Compound & System & Method & Remark & Thermodynamic transition level ε(-3/-4) relative to the 4H-SiC valence band maximum [eV] \\
\hline
C vacancy near the interface of SiO2 on 4H-SiC(11-20) & 0.8 Å into the 4H-SiC from interface 2, at a site bonded to 1 O + 3 Si & HISS & one site in one model; not converged with the cell's size; a charge may be bound only by the small cell; an unsure charge correction; the same calculation in HSE06 missed its lab check & 3.61 \\